Task: estimate the DFT (r2SCAN) result for Hf₂TiO₆ in P4₂/mnm, #136.
Answer: average vibrational frequency of the hafnium atoms 149 cm-1, average vibrational frequency of the titanium atoms 291 cm-1 and average vibrational frequency of the oxygen atoms 439 cm-1

Task: estimate the DFT (r2SCAN) result for lanthanum orthovanadate (LaVO₄) in P4/nbm, #125.
Answer: avg. on-site spring constant k of La 165 N/m, avg. on-site spring constant k of V 717 N/m and avg. on-site spring constant k of O 212 N/m

Task: estimate the DFT (r2SCAN) result for Ga₇S₁₀ in R32, #155 (600 K).
Answer: phonon thermal conductivity along the a axis 2.0 W m⁻¹ K⁻¹, κ_L,b 2.0 W m⁻¹ K⁻¹ and lattice part of the thermal conductivity along c 3.2 W m⁻¹ K⁻¹

Task: estimate the r2SCAN+rVV10 result for Cu₂HgGeTe₂Se₂ in C2, #5.
Answer: average vibrational frequency of the copper atoms 124 cm-1, average vibrational frequency of the mercury atoms 60 cm-1, average vibrational frequency of the germanium atoms 181 cm-1, average vibrational frequency of the tellurium atoms 118 cm-1 and average vibrational frequency of the selenium atoms 153 cm-1

Q: What does r2SCAN+rVV10 and r2SCAN give for In₃AsTeSe₂ in Cm, #8?
A: The highest longitudinal piezoelectric constant e is 0.36 C m⁻², the maximum longitudinal piezoelectric coefficient d_33* is 6.2 pC/N, the largest shear piezoelectric modulus d is 8.9 pC/N, the magnitude of the piezoelectric charge constant under hydrostatic pressure is 4.5 pC/N, the longitudinal piezoelectric g constant maximised over direction is 61.8 mV m/N and the maximum thickness-mode electromechanical coupling coefficient k_t² is 2.1 %.

Q: What does r2SCAN+SOC give for Sr₂MgP₂ in Cmc2₁, #36?
A: The Seebeck coefficient S of the undoped material at 900 K is -498 μV K⁻¹.

Task: estimate the HSE06+SOC result for electrons as charge carriers in barium fluorogermanate (BaGeF₆) in R3̄m, #166.
Answer: absolute Seebeck coefficient S(T = 600 K) at doping level N = 1e+18 cm⁻³ -512 μV K⁻¹, absolute Seebeck coefficient S(T = 600 K) at doping level N = 1e+19 cm⁻³ -316 μV K⁻¹ and absolute Seebeck coefficient S(T = 600 K) at doping level N = 1e+20 cm⁻³ -138 μV K⁻¹

Q: What does HSE06+SOC give for electrons as charge carriers in SrGa₂Sb₂O₇ in R32, #155?
A: The absolute Seebeck coefficient S(T = 300 K) at doping level N = 1e+18 cm⁻³ is -609 μV K⁻¹, the absolute Seebeck coefficient S(T = 300 K) at doping level N = 1e+19 cm⁻³ is -411 μV K⁻¹, the absolute Seebeck coefficient S(T = 300 K) at doping level N = 1e+20 cm⁻³ is -213 μV K⁻¹ and the absolute Seebeck coefficient S(T = 300 K) at doping level N = 1e+21 cm⁻³ is -45 μV K⁻¹.

Task: estimate the DFT (r2SCAN) result for ZnAlON in Pca2₁, #29 (remark: without LO-TO splitting).
Answer: maximum zone-center phonon frequency (no LO-TO splitting) 763 cm-1

Q: What does DFT (r2SCAN) give for silver tantalate (AgTaO₃) in R3̄, #148 (remark: without LO-TO splitting)?
A: The maximum zone-center phonon frequency (no LO-TO splitting) is 774 cm-1.

Task: estimate the DFT (r2SCAN) result for MgCdS₂ in Pna2₁, #33.
Answer: electronic dielectric constant 4.47, ε_ion 3.02, refractive index 2.11, refractive index anisotropy (Δn) 0.022, reflectance in the transparent region below the gap 0.128 and electronic polarisability 12.3 Å³ per formula unit

Q: What does DFT (r2SCAN) give for SrNb(PO4)2 in C2/m (remark: has imaginary modes)?
A: The softest phonon mode frequency (negative if unstable) is -53 cm-1, the maximum phonon frequency is 1200 cm-1 and the highest long-wavelength LO phonon frequency ω_LO is 1200 cm-1.

Q: What does DFT (r2SCAN) give for LiSr₂CoN₂ in P4₂/mnm, #136 (300 K)?
A: The ω at 50% κ_ph accumulation (100 nm grains) is 83 cm-1 and the ω at 90% κ_ph accumulation (100 nm grains) is 150 cm-1.

Task: estimate the r2SCAN+rVV10 result for La₃BiS₆ in R3̄, #148 (600 K).
Answer: frequency below which phonons contribute 50% of κ_L 29 cm-1 and frequency below which phonons contribute 90% of κ_L 93 cm-1

Q: What does DFT (r2SCAN) give for LS2 (Li₂Si₂O₅) in Pbcn, #60 (300 K)?
A: The frequency below which phonons contribute 50% of κ_L is 72 cm-1 and the frequency below which phonons contribute 90% of κ_L is 243 cm-1.

Task: estimate the r2SCAN+SOC result for silver bismuthate (AgBiO₃) in R3̄, #148 (remark: The undoped crystal's own electrons and holes change the coefficient by 10 μV/K or more up to 10²¹ per cm³ at 300 K, up to 10²¹ at 600 K and up to 10²¹ at 900 K, and the second set's often at heavier doping and lower temperature too. Those values, of which some even have their sign reversed, hang on the overlap, and on giving electrons and holes the same relaxation time. r2SCAN can close a real gap. HSE06 gives these bands no gap).
Answer: Seebeck coefficient S of the undoped material at room temperature -20 μV K⁻¹, Seebeck coefficient S of the undoped material at 600 K -43 μV K⁻¹ and Seebeck coefficient S of the undoped material at 900 K -52 μV K⁻¹